Computed values

r²SCAN+rVV10 run on Cs2Pt2In(110) slab (Ibam, No. 72) finished: surface energy σ = 0.33 J/m2